Formula	Space group	Case	Theory	N(E) within ~0.4 eV of E_F [states/eV per atom]
TiTaNbAl9	Fmm2	neutral missing Al atom (next to 8 Al, 2 Ta and 2 Ti), 36-atom cell	r²SCAN	0.357